First-principles data

Calculations on In5P3As2 [Cm, monoclinic] (uniaxial strain ε = -1.2% along [010]) with r2SCAN yield an a-axis lattice constant of 14.05 Å, a length of lattice vector b of 4.184 Å, a cell parameter along the c axis of 10.39 Å, a crystal density of 5.090 g/cm3, an average distance from each atom to its closest neighbor of 2.571 Å and a shortest As–X distance (X in the first shell) of 2.619 Å.
Calculations on Nb2WMo2 [C2/m, monoclinic] (uniaxial strain ε = +2.4% along [010]) with PBEsol yield an a-axis lattice constant of 13.04 Å, a length of lattice vector b of 4.597 Å, a cell parameter along the c axis of 2.744 Å, a crystal density of 11.44 g/cm3, an average distance from each atom to its closest neighbor of 2.698 Å and a shortest Mo–X distance (X in the first shell) of 2.663 Å.
Calculations on Ni5Ga2P [Pbam, orthorhombic] with PBE yield an a-axis lattice constant of 5.053 Å, a length of lattice vector b of 9.663 Å and a cell parameter along the c axis of 3.816 Å.
Calculations on GeSi3 [R3m, rhombohedral] ((0001) in-plane biaxial strain of +4.5%) with PBE yield an a-axis lattice constant of 4.096 Å, a cell parameter along the c axis of 18.89 Å, a crystal density of 2.847 g/cm3, an average distance from each atom to its closest neighbor of 2.405 Å, a shortest Si–X distance (X in the first shell) of 2.370 Å and a maximum first-shell bond length around silicon of 2.487 Å.
Calculations on W2MoSi6 [C2/m, monoclinic] ((001) in-plane biaxial strain of -1.5%) with PBE yield an a-axis lattice constant of 8.378 Å, a length of lattice vector b of 3.177 Å, a cell parameter along the c axis of 9.721 Å, a crystal density of 8.745 g/cm3, an average distance from each atom to its closest neighbor of 2.583 Å and a shortest Mo–X distance (X in the first shell) of 2.595 Å.
Calculations on LuYAl2O6 [P4/mmm, tetragonal] with PBE yield an a-axis lattice constant of 3.703 Å, a cell parameter along the c axis of 7.405 Å, a crystal density of 6.769 g/cm3 and an average distance from each atom to its closest neighbor of 2.002 Å.
Calculations on HfTiGeSi3 [C2, monoclinic] with PBE yield an a-axis lattice constant of 4.989 Å, a length of lattice vector b of 8.555 Å, a cell parameter along the c axis of 5.071 Å, a crystal density of 6.751 g/cm3, an average distance from each atom to its closest neighbor of 2.620 Å and a conventional unit cell angle β of 119.4 degrees.
With PBEsol, we obtain for CdZrNi2In [Cmmm] (-1% uniaxial strain along [001]) an a-axis lattice constant of 9.561 Å, a length of lattice vector b of 9.894 Å, a cell parameter along the c axis of 3.506 Å, a crystal density of 8.729 g/cm3, an average distance from each atom to its closest neighbor of 2.575 Å and a shortest Cd–X distance (X in the first shell) of 2.695 Å.
Calculations on MnZnS2 [Cm, monoclinic] ((001) in-plane biaxial strain of -0.5%) with PBE yield an a-axis lattice constant of 6.592 Å, a length of lattice vector b of 3.862 Å, a cell parameter along the c axis of 6.791 Å, a crystal density of 3.743 g/cm3, an average distance from each atom to its closest neighbor of 2.344 Å and a shortest Mn–X distance (X in the first shell) of 2.337 Å.
With PBEsol, we obtain for LiCuS [F-43m, cubic] an a-axis lattice constant of 5.483 Å, a crystal density of 4.132 g/cm3, an average distance from each atom to its closest neighbor of 2.374 Å, a shortest Cu–X distance (X in the first shell) of 2.374 Å and a maximum first-shell bond length around copper of 2.374 Å.
Calculations on TaVS5 [I4mm, tetragonal] (under 1 GPa pressure) with PBEsol yield an a-axis lattice constant of 6.247 Å, a cell parameter along the c axis of 10.94 Å, a crystal density of 3.052 g/cm3, an average distance from each atom to its closest neighbor of 2.202 Å, a shortest Ta–X distance (X in the first shell) of 2.235 Å and a maximum first-shell bond length around tantalum of 2.329 Å.
With PBE, we obtain for MgCdSe2 [P3m1, trigonal] an a-axis lattice constant of 4.321 Å, a cell parameter along the c axis of 7.010 Å, a crystal density of 4.318 g/cm3 and an average distance from each atom to its closest neighbor of 2.623 Å.